Simulation summary

Compound & Symmetry & System & Theory & Result \\
\hline
AlIn3Ga4As6Sb2 & Pm & - & PET-OMAD-S (machine-learned potential) & heat of formation -0.21 eV per atom \\
CsAuSe2 & P4/mbm & at 2 GPa & PBEsol & m$_{h}$* (harmonic average over directions) 0.816 mₑ \\